Computed values

We ran r²SCAN+rVV10 on initially clean bixbyite In$_{2}$O$_{3}$(111) with 10.1 adsorbed H atoms per nm² (periodic surface cell, 1.78 nm² in area) (remark: a rebuilt layer, which a real surface needn't reach; electrons probably enter the slab's conduction band, so it's sensitive to the cell and method) and found that its shift of the vacuum level from the unmodified surface (against the potential deep in the slab) is -1.15 eV.

When the gas-phase dissociative electron attachment e⁻ + MoCpH(CO)2 → MoH(CO)2⁻ + Cp is calculated with r²SCAN-D4//ωB97X-D3(BJ) (remark: not checked against measurements; a ground state's spin is unsure), the thermochemical threshold energy at 0 K is 2.47 eV.

We ran DFT (r2SCAN) on an O atom (bonded to 2 In and 1 Ga; 2.78 Å from the defect) at interstitial H (charge -1; as H on metal; nearest metals In at 1.9 Å, In at 2.0 Å, Zn at 2.8 Å, In at 2.9 Å and Ga at 3.2 Å) in amorphous In-Ga-Zn oxide (In:Ga:Zn = 1:4:1) (remark: not checked against measurements; a learned potential made the glass; usually not the lowest form at this charge; without the cell's charged background, about 0.2 eV higher per unit of positive charge; with the core hole its sign may differ) and found that its initial-state O 1s binding-energy shift (relative to its element's mean in the defect-free film) is -1.00 eV and its initial-state O 1s binding-energy shift (relative to the same atom without the defect) is -0.06 eV.

When the reaction SiClF* → SiCl* + F* on Si-terminated hexagonal MoSi2(10-11) is calculated with rev-vdW-DF2 (remark: this method missed its lab check), the activation barrier from the adsorbed reactant is 0.31 eV.

When the gas-phase dissociative electron attachment e⁻ + AlCpH2 → AlCpH + H⁻ is calculated with PBE0-D3(BJ)//ωB97X-D3(BJ) (remark: not checked against measurements), the thermochemical threshold energy at 0 K is 2.56 eV.

We ran hybrid DFT (HSE06) on a Si dangling bond (backed by two Si and one O) with added OH near the interface of HfO2 on Si(001) (0.6 Å from the bottom HfO$_{2}$/Si(001) interface (interface 2), on the Si side) (remark: one site in one model; shallow levels aren't counted; a lower structure may be missing) and found that its stable charge across the gap of Si is 0.00 e.

When the reaction SnOF(g) → SnO(g) + F(g) is calculated with ωB97M-V//ωB97X-D3(BJ) (remark: not checked against measurements), the bond dissociation energy at 0 K is 3.12 eV.

We ran hybrid DFT (HSE06) on F on O's site in amorphous In-Ga-Zn oxide (In:Ga:Zn = 2:3:1) (at an O site originally bonded to Ga at 1.85 Å, Ga at 2.02 Å, In at 2.09 Å) (remark: a learned potential made the glass; not checked against measurements; one site in one model) and found that its reaction energy of filling the O vacancy (negative if favourable) (from ½F2, charge 0 when empty and +1 when filled, Fermi level at the conduction band minimum) is -4.45 eV and its reaction energy of filling the O vacancy (negative if favourable) (from ½F2, charge +2 when empty and +1 when filled, Fermi level at the conduction band minimum) is -4.13 eV.

When the aqueous cleavage of the Si-Si bond of Si(OH)F2-SiH3 (a cluster model of silicon) by HF (3 further explicit waters, etchant at 1 mol/L, associative path) is calculated with ωB97M-V/SMD//B3LYP-D4 (remark: this method missed its lab check), the Gibbs energy barrier at 25 °C (largest rise from the reactants or any minimum reached first) is 96.4 kJ/mol, the log10 of the Eyring rate per bond in s⁻¹ (25 °C, 1 mol/L of etchant) is -4.1 and the log10 of the second-order Eyring rate constant per bond in L mol⁻¹ s⁻¹ (25 °C, dilute limit) is -4.1.

When an O atom (of a hydroxyl; neighbours Zn at 1.86 Å (which has 3 O), Zn at 1.96 Å (5 O); H at 0.983 Å; 0.98 Å from the defect) at interstitial H (charge +1; as a hydroxyl; nearest metals Zn at 2.3 Å, Zn at 2.4 Å, Ga at 2.5 Å, Ga at 2.8 Å and In at 3.2 Å) in a-InGaZnO$_{4}$ model prepared by cooling at 270 K/ps is calculated with LAK with a full core hole on r²SCAN geometries (remark: such values missed their lab check; a learned potential made the glass), the shift of the onset of the O K-edge absorption (relative to the same atom without the defect) is 1.57 eV and the shift of the centroid of the O K-edge absorption (relative to the same atom without the defect) is 0.34 eV.

When the recoil ejection of Br from the surface of (111)-oriented copper with 1.5 × 10¹⁴ bromine atoms/cm² added to its bare surface (bromine at the very top of the slab, attached through 3 Br–Cu bonds, recoiling perpendicularly outward, 0 K, 0.66 nm² cell) is calculated with r²SCAN molecular dynamics (remark: not checked against measurements), the outward kinetic energy left to the Br once it has escaped (estimated after a recoil of 3.488 eV) is 0.12 eV and the outward kinetic energy left to the Br once it has escaped (estimated after a recoil of 4.802 eV) is 1.48 eV.

We ran transition-state theory on optB88-vdW//r²SCAN+rVV10 on the reaction triazole → C2H3N3* (with its ring open; triazole = 1,2,4-triazole) on bare TiN(100) surface (supercell area 1.16 nm², p$_{gas}$ = 10 Pa) (remark: r2SCAN+rVV10 missed its lab check on sticking probabilities; with estimated vibrations) and found that its log10 of the net rate per site in s⁻¹, ignoring competing reactions (150 °C) is -0.3, its log10 of the net rate per site in s⁻¹, ignoring competing reactions (250 °C) is -0.1, its log10 of the net rate per site in s⁻¹, ignoring competing reactions (350 °C) is -0.1 and its log10 of the net rate per site in s⁻¹, ignoring competing reactions (450 °C) is -0.1.

We ran ωB97M-V//PBE0-D3(BJ) in PySCF on the gas-phase reaction AlCl2 → AlCl + Cl (remark: not checked against measurements) and found that its bond dissociation enthalpy at 298 K is 280.1 kJ/mol.

When one impact of a neutral 25 eV Ar atom on adsorbate-free W(110) (normal incidence, aimed 0.1 Å from the topmost W atom, impact parameters 0.10 Å to top-layer W and 1.48 Å to W lying 2.1 Å below the top, slab temperature 0 K) is calculated with r²SCAN molecular dynamics (remark: one trajectory, not a mean), the greatest depth of the Ar (below the host's highest atom, negative above it) is -1.45 Å, the closest approach of the projectile to any W atom is 1.51 Å and the greatest recoil energy of any of the slab's W atoms is 11.20 eV.

We ran r²SCAN-D4//ωB97X-D3(BJ) on the gas-phase dissociative ionization e⁻ + Ni(vtms)(CO)2 → Ni(vtms)(CO) + CO⁺ + 2 e⁻ (vtms: vinyltrimethylsilane) (remark: not checked against measurements) and found that its thermochemical threshold energy at 0 K is 15.65 eV.

We ran rev-vdW-DF2 on alpha-rhombohedral B (remark: on a k-mesh that can miss the band edges) and found that its theoretical band gap is 1.5 eV. When B (phase not stated) is measured, the band gap is 1.6 eV (298 K, indirect).